Simulation summary

- gas-phase reaction Mg(acac)2(py) → Mg(acac)2 + pyridine, acac: acetylacetonato, py: pyridine: ωB97M-V//PBE0-D3(BJ) (remark: not checked against measurements) bond dissociation enthalpy at 298 K 62.2 kJ/mol, Gibbs energy of reaction at 298 K and 1 bar 15 kJ/mol, Gibbs energy of reaction at 500 K and 1 bar -19 kJ/mol, Gibbs energy of reaction at 700 K and 1 bar -53 kJ/mol